Computed values

compound  symmetry  system  method  enthalpy of solution of Sb substituting for Sn [eV]  solution energy of Sb on the Sn site at saturation [eV]  relaxation volume of Sb on the Sn site [Å3]
hexagonal Sn3Ti5  P63/mcm  single antimony impurity atom  DFT-r2SCAN  -0.97  0.26  0.2